orthorhombic PbSi3C2Ge2 [Fmm2, orthorhombic]
functional: GFN1-xTB (tight binding)
near-Fermi-level density of states (DOS, window half-width ≈ 0.4 eV): 0.148 states/eV per atom

L12 CoPt3, Zr(Pt) center, 1-in-24 replacement
functional: hybrid DFT (HSE06)
near-Fermi-level density of states (DOS, window half-width ≈ 0.4 eV): 0.454 states/eV per atom
electron spin polarization in an energy window around EF: -2.64 %
net spin magnetic moment per cell: 23.36 Bohr magnetons
largest atomic spin magnetic moment: 2.472 Bohr magnetons

cubic Ti6Pt7Al16 [Fm-3m, cubic]
functional: rev-vdW-DF2
near-Fermi-level density of states (DOS, window half-width ≈ 0.4 eV): 0.346 states/eV per atom

hexagonal Zr4InSiC2 [P-6m2, hexagonal], Si(In) (q = 0) center, supercell of 32 atoms
functional: HISS
near-Fermi-level density of states (DOS, window half-width ≈ 0.4 eV): 0.283 states/eV per atom

rhombohedral W5Al2C3 [R-3m, rhombohedral], Mo(W) center (site 3 of 3), 1-in-20 replacement
functional: DFT-PBEsol
remark: doubtful: the cells may differ in a second way, such as a distortion that only some of them made, so their differences needn't come from the stated change
near-Fermi-level density of states (DOS, window half-width ≈ 0.4 eV): 0.593 states/eV per atom

YZrZn4 [F-43m]
functional: hybrid DFT (HSE06)
near-Fermi-level density of states (DOS, window half-width ≈ 0.4 eV): 0.808 states/eV per atom

Sr2CuO3 [Immm], Bi substituting for Cu, 1 in 5
functional: DFT-PBEsol
remark: doubtful: the average over energy may be far from the value at the Fermi level itself, and can even change the other way
near-Fermi-level density of states (DOS, window half-width ≈ 0.4 eV): 0.154 states/eV per atom

LaRuFeP2 [I-4m2]
functional: DFT (r2SCAN)
near-Fermi-level density of states (DOS, window half-width ≈ 0.4 eV): 0.562 states/eV per atom

trigonal TiTaN [P3m1, trigonal], Zr(Ti) center, 16.7% Zr doping
functional: optPBE-vdW
near-Fermi-level density of states (DOS, window half-width ≈ 0.4 eV): 0.342 states/eV per atom

tetragonal ordered Hf0.5Zr0.5CoNiZn [P-4m2, tetragonal]
functional: hybrid DFT (HSE06)
near-Fermi-level density of states (DOS, window half-width ≈ 0.4 eV): 0.550 states/eV per atom

trigonal HfWC [P31m, trigonal]
functional: vdW-DF3-opt1
near-Fermi-level density of states (DOS, window half-width ≈ 0.4 eV): 0.479 states/eV per atom

Ba3Mg4Au4 [Immm], neutral B interstitial, 33-atom cell
functional: hybrid DFT (HSE06)
near-Fermi-level density of states (DOS, window half-width ≈ 0.4 eV): 0.476 states/eV per atom

rhombohedral Hf2Ta5C7 [R-3m, rhombohedral], B(C) center (site 4 of 4), 4.76% B doping
functional: DFT-PBEsol
near-Fermi-level density of states (DOS, window half-width ≈ 0.4 eV): 0.279 states/eV per atom

orthorhombic MgV2O4 [Imma, orthorhombic], Ag(Mg) center, 1-in-4 replacement
functional: hybrid DFT (HSE06)
near-Fermi-level density of states (DOS, window half-width ≈ 0.4 eV): 0.098 states/eV per atom
electron spin polarization in an energy window around EF: 100 %
net spin magnetic moment per cell: 15 Bohr magnetons
largest atomic spin magnetic moment: 1.704 Bohr magnetons

orthorhombic Zr2Cu3Ga [Fmmm, orthorhombic]
functional: DFT-PBEsol
near-Fermi-level density of states (DOS, window half-width ≈ 0.4 eV): 0.554 states/eV per atom

triclinic Sn2Ge5 [P1, triclinic], Ge(Sn) (q = 0) center (site 2 of 4), supercell of 28 atoms
functional: HSE03
near-Fermi-level density of states (DOS, window half-width ≈ 0.4 eV): 0.035 states/eV per atom